Calculated properties

Within optB86b-vdW, MgSc3O (Cmmm) is found to have a density of states within about 0.2 eV of the Fermi energy of 0.633 states/eV per atom.
Ti2Ir (I4/mcm) was studied in PBEsol+SOC, where its density of states within about 0.2 eV of the Fermi energy equals 1.344 states/eV per atom.
Within vdW-DF-C09, Zr2CoNi (Amm2) (-3% uniaxial strain along [001], other dimensions held) is found to have a density of states within about 0.2 eV of the Fermi energy of 0.820 states/eV per atom and an average v_F of 3.150 10⁵ m/s.
Within LDA, Mg3Y3CuSi2 (P-62m) is found to have a density of states within about 0.2 eV of the Fermi energy of 0.295 states/eV per atom.
Rh4Zn3Bi (I4/mmm) was studied in LDA (VWN), where its density of states within about 0.2 eV of the Fermi energy equals 0.260 states/eV per atom.
TaRu (P4/mmm) was studied in TPSS, where its density of states within about 0.2 eV of the Fermi energy equals 1.001 states/eV per atom and its average v_F equals 4.854 10⁵ m/s.
Sc2Pt2Al (Immm) was studied in PBEsol, where its density of states within about 0.2 eV of the Fermi energy equals 0.661 states/eV per atom, its Hill-averaged shear modulus G_H equals 48.11 GPa, its aggregate Young's modulus Y (VRH) equals 129.6 GPa, its Poisson's ratio (Voigt–Reuss–Hill average) equals 0.346, its longitudinal wave speed c_L in a polycrystal equals 4.662 km/s and its v_t (polycrystal) equals 2.260 km/s.
Within MS-PBEl, BiInTe3 (R3m) is found to have a density of states within about 0.2 eV of the Fermi energy of 0.573 states/eV per atom.
Y2Zn2Cd (P4/mbm) (in the unit cell of Y2Zn2In) was studied in r2SCAN+rVV10 (remark: doubtful), where its density of states within about 0.2 eV of the Fermi energy equals 0.910 states/eV per atom.
Within r2SCAN+SOC, TiNb3Ga4 (Pmm2) (+3% biaxial strain in the (001) plane, other dimensions held) is found to have a density of states within about 0.2 eV of the Fermi energy of 0.442 states/eV per atom.
NaAuS2 (C2/m) (in the unit cell of NaAuSe2) was studied in PBEsol, where its density of states within about 0.2 eV of the Fermi energy equals 0.097 states/eV per atom.
TiSnPtTe6 (Cm) was studied in PBEsol (remark: doubtful: it relaxed to a cell whose proportions differ from the given one's by over 8%), where its density of states within about 0.2 eV of the Fermi energy equals 0.398 states/eV per atom.
1T-niobium ditelluride (P-3m1) (ε = -2.4% along [11-20], all other strain components zero) was studied in rVV10, where its density of states within about 0.2 eV of the Fermi energy equals 0.702 states/eV per atom, its average v_F equals 4.244 10⁵ m/s, its strain energy equals 4.978 meV/atom and its σ_uniaxial (tensile > 0) equals -2.436 GPa.
Within HSE06, Ag7Cd (Fm-3m) is found to have a density of states within about 0.2 eV of the Fermi energy of 0.257 states/eV per atom and a C12 of 82.88 GPa.
NiAs-type aluminum arsenide ((0001) biaxial strain, ε_∥ = +2%, ε_⊥ = 0) was studied in r2SCAN+D3(BJ), where its density of states within about 0.2 eV of the Fermi energy equals 0.133 states/eV per atom, its strain energy equals 9.449 meV/atom and its half-trace of the in-plane stress tensor (compression negative) equals 4.197 GPa.
La2W (I4/mmm) was studied in rMS-RPBEl, where its density of states within about 0.2 eV of the Fermi energy equals 1.207 states/eV per atom and its average v_F equals 3.499 10⁵ m/s.
Y2Ni4In3 (P-3m1) (on the lattice of Y2Pd4In3) was studied in PBEsol, where its density of states within about 0.2 eV of the Fermi energy equals 0.721 states/eV per atom.
Within PBEsol, In2ZrC (P6_3/mmc) is found to have a density of states within about 0.2 eV of the Fermi energy of 0.820 states/eV per atom, a Hill-averaged shear modulus G_H of 38.54 GPa, an aggregate Young's modulus Y (VRH) of 102.6 GPa, a C11 of 154.9 GPa, a C12 of 77.17 GPa and a C13 of 64.87 GPa.
Within PBEsol, dimanganese boride (I4/mcm) (-1.5% biaxial strain parallel to (001)) is found to have a density of states within about 0.2 eV of the Fermi energy of 0.860 states/eV per atom, a strain energy of 7.452 meV/atom and a half-trace of the in-plane stress tensor (compression negative) of -9.269 GPa.
Ni2CuSe6 (C2/m) (ε = +2% along [010], all other strain components zero) was studied in HSE12, where its density of states within about 0.2 eV of the Fermi energy equals 0.382 states/eV per atom.
Within MS-B86bl, CuAsSe4 (I-4) is found to have a density of states within about 0.2 eV of the Fermi energy of 0.710 states/eV per atom.
SrAg4 (I4/mmm) (-0.8% biaxial strain in the (100) plane) was studied in r2SCAN, where its density of states within about 0.2 eV of the Fermi energy equals 0.339 states/eV per atom, its strain energy equals 0.266 meV/atom and its half-trace of the in-plane stress tensor (compression negative) equals -0.267 GPa.
Sr2RhCdN (P4/mmm) (-2% strain applied along the [001] axis) was studied in r2SCAN, where its density of states within about 0.2 eV of the Fermi energy equals 0.376 states/eV per atom, its strain energy equals 7.358 meV/atom and its σ_uniaxial (tensile > 0) equals -4.880 GPa.
Ca2Zr2N5 (P4/mmm) (on the lattice of Ba2Zr2N5) was studied in PBEsol, where its density of states within about 0.2 eV of the Fermi energy equals 0.591 states/eV per atom.